DFT results

## Ga4AlAs5 [Cm], (010) surface, 6.0 Å film
DFT (LDA) results
E_surf: 0.86 J m-2

## Cu3InO2(0001) slab [R-3m], 13.1 Å thick film
PBE+D3(BJ) results
remark: doubtful: it includes the strain energy of another functional's geometry
E_surf: 0.28 J m-2

## rhombohedral Bi [R-3m], (0001) surface, 11.6 Å film
DFT-r2SCAN results
E_surf: 0.17 J m-2
observed: Bi (phase not stated): mean surface energy = 0.5 J/m² (513 K)

## AlInO3(11-20) slab [R3c], 7.7 Å thick film
SevenNet-0 (machine-learned potential) results
E_surf: 1.04 J m-2

## B2 MgAu [Pm-3m], (110) surface, 9.3 Å film
PET-MAD-S 1.6 (machine-learned potential) results
E_surf: 0.98 J m-2

## M'-YTaO4 [P2/c], (010) surface, 16.6 Å film
PET-OMAD-S (machine-learned potential) results
E_surf: 0.75 J m-2

## α-Ta2C(10-10) slab [P-3m1], 5.4 Å thick film
DFT-PBE results
E_surf: 3.49 J m-2

## HfO2 [P42/nmc], (100) surface, 8.9 Å film
LAK results
remark: doubtful: it includes the strain energy of another functional's geometry
E_surf: 1.75 J m-2

## Be2YN2Br [P-6m2], (11-20) surface, 7.8 Å film
PET-OMat-S (machine-learned potential) results
remark: doubtful: the cells may differ in a second way, such as a distortion that only some of them made, so their differences needn't come from the stated change
E_surf: -0.01 J m-2

## wurtzite BN(10-10) slab, 4.4 Å thick film
optB88-vdW results
remark: doubtful: it includes the strain energy of another functional's geometry
E_surf: 0.61 J m-2

## ε-Sn2Au(001) slab, 17.7 Å thick film
PET-OMAD-S (machine-learned potential) results
E_surf: 0.62 J m-2

## ordered Ga0.5Al0.5P0.75As0.25(010) slab [Cm], 7.8 Å thick film
RPBE results
remark: doubtful: it includes the strain energy of another functional's geometry
E_surf: 0.56 J m-2

## ilmenite-type MgGeO3(0001) slab, 9.3 Å thick film
PET-MAD-S 1.6 (machine-learned potential) results
E_surf: 1.13 J m-2

## ordered Mg0.8Zn0.2O(010) slab [Immm], 6.3 Å thick film
rigid-ion Morse (force field) results
E_surf: 1.09 J m-2

## Al2CO(11-20) slab [P-6m2], 5.2 Å thick film
DFT-PBEsol results
remark: doubtful: it includes the strain energy of another functional's geometry
E_surf: 1.45 J m-2

## NiFe(11-20) slab [P-6m2], 5.0 Å thick film
vdW-DF-C09 results
remark: doubtful: it includes the strain energy of another functional's geometry
E_surf: 3.07 J m-2